bare Mo(110), reaction [O]* + MoOF4 → F* + [O]MoOF3* at a full inhibitor layer of acetic acid (bound by AcOH → C2H3O* + O* + ½ H2; 3.9 per nm²), 1.54 nm² cell, gas at 10 Pa; transition-state theory on rev-vdW-DF2//r2SCAN+rVV10 (remark: not checked against measurements; with estimated vibrations); log10 of the forward rate per site in s⁻¹, ignoring the reverse reaction (400 °C): 4.2